Simulation summary

Compound; System; Theory; Remark; Result
a shorted capacitor of wurtzite AlN (0001) between VN(110) electrodes; 8 cation planes thick, rock-salt VN strained to fit the film, abrupt single-domain model; PBEsol with a finer k-mesh on r²SCAN+rVV10 geometries; "the same calculation in r2SCAN+rVV10 missed its lab check; the electrode is strained by up to 7.3%; an electrode reconstructed; includes any change in the interface's bonding"; ΔφBn on switching P from pointing toward the electrode to pointing away from it 0.46 eV
α-quartz silicon(IV) oxide; As_Si-Hᵢ, charge 0, C1 symmetry, local vibrational mode: the highest of 4, mainly a stretch of O-H; r2SCAN; the neighbours' giving way would lower it by roughly 2%; "1D anharmonic fundamental frequency along this mode 3354 cm⁻¹; anharmonic first-overtone frequency 6463 cm⁻¹; anharmonic v = 0 → 1 transition wavenumber on deuteration (H → D) 2491 cm⁻¹; anharmonic H/D frequency ratio 1.347; (ν_anh − ν_harm)/ν_harm -6.3 %"
reaction MoCl5* + H* → MoCl4* + HCl* on Si-terminated tetragonal MoSi2(112) precovered with 7.3 H per nm²; 1.24 nm² cell; harmonic transition-state theory on rev-vdW-DF2; "this method missed its lab check on clean surfaces' barriers; the layer rearranges into a higher form than its reference, and a lower one may exist; it may split as it lands; the surface itself rearranges; the barrier may be too low, as DFT didn't follow the whole path; DFT didn't follow the whole path; may be too fast, as any rise to the separated fragments isn't counted"; "lg(kf/s⁻¹) at 200 °C, site-normalised, unit coverages -7.3; lg(kf/s⁻¹) at 300 °C, site-normalised, unit coverages -3.8; lg(kf/s⁻¹) at 400 °C, site-normalised, unit coverages -1.3"
amorphous InGaZnO₄ (a-InGaZnO₄); "O atom (bonded to 2 In and 1 Ga; 3.29 Å from the defect) at an O vacancy holding two H (charge +2; as one H on metal and a hydroxyl; the missing O was bonded to 2 In, 1 Ga and 1 Zn; nearest metals In at 2.0 Å, Zn at 2.1 Å, Ga at 2.3 Å, In at 2.8 Å and Zn at 3.2 Å)"; LAK on r²SCAN geometries; "such values missed their lab check; a learned potential made the glass"; electric quadrupole coupling constant C_Q of the O-17 nucleus 5.84 MHz
sinoite (disilicon dinitride oxide); V_N-V_Si, charge 0, spin 1/2, about C1 symmetry; r²SCAN on HSE06 geometries; -; "combined contribution of all nitrogen atoms to the net spin magnetisation 0.89 electrons; combined contribution of all oxygen atoms to the net spin magnetisation 0.10 electrons; combined contribution of all silicon atoms to the net spin magnetisation 0.01 electrons"
reaction of HF with SiH(OH)₃ in water to give SiF(OH)₃ and H₂; undissociated molecules at 1 mol/L in pure water, no explicit solvent; LC-ωPBE-D3(BJ)/SMD//B3LYP-D4; "checked against only a few measurements; the continuum hydrates HF too weakly"; ΔG of reaction (25 °C) -117.7 kJ mol⁻¹
Pt_n (n = 2) on O-precovered Ru(0001) (¼ ML O in hcp hollows, 2×2 periodicity); -; r²SCAN+rVV10; "the slab's magnetism may be an artefact; this method missed its lab check; reactions weren't searched for, so a lower one may exist"; ΔE (surface-bond-breaking vs lowest-energy intact configuration) -0.26 eV
IrF on Si-precovered Ir(111) (16.5 Si/nm²); 1.03 nm² cell; RPBE//rev-vdW-DF2; "the same calculation in rev-vdW-DF2 missed its lab check on clean surfaces; the surface itself rearranges; the layer rearranges into a lower form than its reference; the layer is metastable"; "formation energy w.r.t. Ir(s) + HF(g) + H₂(g) -1.04 eV; adsorption energy relative to that on the clean surface (positive = destabilized) -1.73 eV"
cleavage of the Si–Si bond in the Si cluster model Si(OH)₂F-SiH₃ by aqueous F⁻; 3 further explicit waters, etchant at 1 mol/L, associative path; r²SCAN-D4/SMD//B3LYP-D4; "this method missed its lab check; the change with temperature is unreliable"; log10 of the reaction rate per bond in 1/s from the Eyring equation at 80 °C with 1 M etchant 4.2
gas-phase dissociative ionization e⁻ + SiH2(nPr) → SiH2 + nPr⁺ (rearranged) + 2 e⁻; -; B2GP-PLYP-D3(BJ)//ωB97X-D3(BJ); not checked against measurements; thermochemical threshold at 0 K 9.83 eV
O2 adsorbed on a free monolayer of WS2; coverage 0.72 per nm², intact; RPBE-D3//r²SCAN+rVV10; not checked against measurements; binding energy to the surface (negative if bound) -0.10 eV
V_O near the m-HfO₂(001)/a-SiO₂ interface; 0.5 Å into the monoclinic HfO2 from interface 2, at a site bonded to 2 Hf + 1 Si; r2SCAN; "one site in one model; includes a wider rearrangement of the stack; the same calculation in HSE06 missed its lab check"; "height of the +2/+1 charge-state transition level above the valence band maximum of monoclinic HfO₂ 2.50 eV; height of the +1/0 charge-state transition level above the valence band maximum of monoclinic HfO₂ 2.58 eV"
RhCl(PF3)2 adsorbed on Rh(111) precovered with 5.7 NH per nm²; 1.57 nm² cell; rev-vdW-DF2; this method missed its lab check on clean surfaces; ΔE_ads (negative for stable adsorption) -3.11 eV
cluster of 3 Au atoms on Ta(110); lowest flat-lying form; r²SCAN+rVV10; -; "d_min(Au-Au) in the cluster 2.95 angstrom; closest contact with a surface Ta atom 2.68 angstrom; net Bader charge of the cluster -2.07 e; ms of the cluster (Hirshfeld, net) 0.0 μB; energy to detach the cluster from the support with its shape held frozen (positive if bound) 11.31 eV"
In,Nb:HfO₂, orthorhombic Pbcn, 12.5% In + 12.5% Nb on cation sites; stress-free, one quasi-random Hf24In4Nb4O64 cell; r²SCAN+rVV10; not checked against measurements; calculated band gap (counting any defect levels) 3.90 eV
the gas-phase ion-pair formation e⁻ + C2F3Br → CF2CBr⁺ + F⁻ + e⁻; parent molecule: bromotrifluoroethylene; B2GP-PLYP-D3(BJ)//ωB97X-D3(BJ); "not checked against measurements; a ground state's spin is unsure"; thermochemical threshold at 0 K 10.78 eV